Computed values

compound, symmetry, method, result
K4Cu3PdF12, P42/mmc, r2SCAN+U, ⟨V_Bader⟩(K) 18.2 Å³; ⟨V_Bader⟩(Cu) 8.6 Å³; ⟨V_Bader⟩(Pd) 13.8 Å³; ⟨V_Bader⟩(F) 13.6 Å³
Cs2NbAt2Br4, I4/mmm, r2SCAN+rVV10, ⟨V_Bader⟩(Cs) 38.7 Å³; ⟨V_Bader⟩(Nb) 14.3 Å³; ⟨V_Bader⟩(At) 49.8 Å³; ⟨V_Bader⟩(Br) 38.2 Å³
Ce4TiO4S4, C2/m, r2SCAN, ⟨V_Bader⟩(Ce) 18.4 Å³; ⟨V_Bader⟩(Ti) 8.8 Å³; ⟨V_Bader⟩(O) 12.0 Å³; ⟨V_Bader⟩(S) 31.2 Å³
FeCoNi6, P4/mmm, r2SCAN, ⟨V_Bader⟩(Fe) 10.1 Å³; ⟨V_Bader⟩(Co) 10.4 Å³; ⟨V_Bader⟩(Ni) 10.9 Å³
Rb2USe2Br2, I4/mmm, r2SCAN+rVV10, ⟨V_Bader⟩(Rb) 30.3 Å³; ⟨V_Bader⟩(U) 20.4 Å³; ⟨V_Bader⟩(Se) 37.3 Å³; ⟨V_Bader⟩(Br) 46.6 Å³
Li4UTi3S8, R-3m, r2SCAN, ⟨V_Bader⟩(Li) 3.7 Å³; ⟨V_Bader⟩(U) 18.3 Å³; ⟨V_Bader⟩(Ti) 10.2 Å³; ⟨V_Bader⟩(S) 27.0 Å³
Co3CrS4, Cm, r2SCAN, ⟨V_Bader⟩(Co) 12.4 Å³; ⟨V_Bader⟩(Cr) 9.9 Å³; ⟨V_Bader⟩(S) 24.5 Å³
CeCuAl3, I4mm, r2SCAN, ⟨V_Bader⟩(Ce) 21.9 Å³; ⟨V_Bader⟩(Cu) 25.8 Å³; ⟨V_Bader⟩(Al) 15.8 Å³